First-principles data

## NdMnSbO in No. 129
r2SCAN meta-GGA results
remark: 4f moments left out
max. atomic moment: 4.04 μB
magnetisation μ0M: 0.00 T
energy advantage of parallel spin alignment over the best alternative arrangement: -347 meV per magnetic atom

## FeCo2B in No. 82
GGA-PBE results
crystallographic density Dx: 8.12 g cm⁻³
cohesive energy per atom: 5.49 eV atom⁻¹
Fermi-level density of states: 0.89 per eV per atom